Crystal & Case & Functional & Remark & Energy with respect to bulk rutile (P42/mnm) and gas-phase H2O at 0 K [meV per cation] & Excess energy of the underlying bulk polymorph over bulk rutile (P42/mnm) [meV per cation] \\
\hline
unsupported (001) thin film of I41/amd anatase TiO2 with a thickness of 6 metal-atom layers & 2×2 lateral supercell (A = 57 Å²), top and bottom surfaces each carrying 8 H2O & r²SCAN+rVV10 & not checked against measurements; these methods wrongly put other TiO2 phases below rutile & -285.1 & -4.3 \\